Simulation summary

Calculations on O_i in a-InGaZnO4 (quench rate 3 K/ps) (at a site where it rests at charge 0 as a peroxide ion, with O bonded to In at 2.19 Å, In at 2.22 Å, Zn at 2.26 Å, and O bonded to Ga at 2.10 Å, Zn at 2.11 Å) with DD-PBE0 (remark: a learned potential made the glass; not checked against measurements, and a related check on crystals missed; one site in one model) yield a transition level (0/2-) below Ec of 1.49 eV and a transition level (0/2-) above Ev of 2.18 eV.